| Compound | Case | Functional | Remark | Result |
|---|---|---|---|---|
| Mo(110) covered by half a monolayer of O in 3-fold hollow sites with (2×1) periodicity | band of the symmetric Si-C stretch of CH3 bonded to Si (one mode per cell) at the reacting site after the step SiMe3(NMe2) → SiMe3* + NMe2*, 1.1 nm² supercell | rev-vdW-DF2 | not checked against measurements; the product may have lower forms | integrated IR absorption intensity per cell, polarised along the surface normal 0.3 km/mol |
| α-cristobalite SiO2(101) with 4.9 single silanols per nm² | band of the antisymmetric C-H stretch of CH3 bonded to Si (6 modes per cell) at the reacting site before the step O-SiMe3* + Sn(NMe2)4 → O-Sn(NMe2)3* + SiMe3(NMe2) (earlier: SiMe3(NMe2) binds at O-H and loses NMe2 as HNMe2), 1.6 nm² cell | PBEsol | not checked against measurements | integrated IR absorption intensity per cell, polarised along the surface normal 7.8 km/mol |
| NH2/H-terminated Si(100)-(2×1) (one of each per dimer, all NH2 on the same side of the dimer row) | band of the umbrella of CH3 bonded to N (3 modes per cell) at the reacting site after the step N-H* + Hf(NEtMe)4 → N-Hf(NEtMe)3* + HNEtMe, 1.2 nm² supercell | rev-vdW-DF2 | not checked against measurements; the product may have lower forms | integrated IR absorption intensity per cell, polarised along the surface normal 1.1 km/mol |
| bare Ir(111) | band of the antisymmetric deformation of CH3 bonded to N (the higher in wavenumber of 2 such; 2 modes per cell) at the reacting site before the step SiMe3* → SiMe2* + Me* (earlier: SiMe3(NMe2) dissociates at its bond to NMe2), 1.0 nm² cell | r2SCAN+rVV10 | not checked against measurements | integrated IR absorption intensity per cell, polarised along the surface normal 1.3 km/mol |
| bare Ru(0001) | band of the Ti-Cl stretch of Cl bonded to Ti (one mode per cell) at the reacting site before the step TiCl3* → TiCl2* + Cl* (earlier: TiCl4 dissociates at its bond to Cl), 1.0 nm² cell | PBEsol | not checked against measurements | integrated IR absorption intensity per cell, polarised along the surface normal 33 km/mol |
| amorphous InGaZnO4 with 6.9 OH per nm² | band of the antisymmetric C-H stretch of CH3 bonded to N (the higher in wavenumber of 2 such; 2 modes per cell) at the reacting site before the step O-H* + O-SiMe2(NMe2)* → (O)2SiMe2* + HNMe2 (earlier: SiMe2(NMe2)2 binds at O-H and loses NMe2 as HNMe2), 1.2 nm² cell | PBEsol | not checked against measurements; one small patch, and a learned potential made the glass; rough, from few k-points | total in-plane IR intensity per cell (both components added) 15 km/mol |
| OH-terminated monoclinic HfO2(001) (7.6 bridging OH nm⁻²) | band of the antisymmetric Hf-O stretch of OH bonded to two Hf (mixed with the symmetric Hf-O stretch of OH bonded to two Hf; Hf-O stretch of OH bonded to two Hf; 2 modes per cell) at the reacting site after the step O-H* + O-HfCl3* → (O)2HfCl2* + HCl (earlier: HfCl4 binds at O-H and loses Cl as HCl; one surface proton had also moved), 1.1 nm² supercell | PBEsol | not checked against measurements; the product may have lower forms; less sure, as it couples to atoms that were held | integrated IR absorption intensity per cell, polarised along the surface normal 9.9 km/mol |
| hydroxylated (0001) surface of α-Al2O3 at a bridging OH coverage of 15.3 nm⁻² | band of the bend of CH bonded to two C and Ru (mixed with the C-C stretch of CH bonded to two C and Ru; umbrella of CH3 bonded to C; the highest in wavenumber of 5 such; 2 modes per cell) at the reacting site after the step O-H* + Ru(EtCp)2 → O-Ru(EtCp)* + EtCpH, 1.4 nm² supercell | PBEsol | not checked against measurements; the product may have lower forms | integrated IR absorption intensity per cell, polarised along the surface normal 0.4 km/mol |
| NH2/NH-terminated β-Si3N4(0001) (6.0 NH2 nm⁻², 6.0 NH nm⁻²) | band of the Si-N stretch of NH2 bonded to Hf and Si (one mode per cell) at the reacting site after the step N-Hf(NH2)(NMe2)2* + NH3 → N-Hf(NH2)2(NMe2)* + HNMe2 (earlier: Hf(NMe2)4 binds at N-H and loses NMe2 as HNMe2, then NH3 replaces the grafted group's NMe2 with NH2, releasing HNMe2), 1.5 nm² supercell | rev-vdW-DF2 | not checked against measurements; the product may have lower forms | integrated IR absorption intensity per cell, polarised along the surface normal 39 km/mol |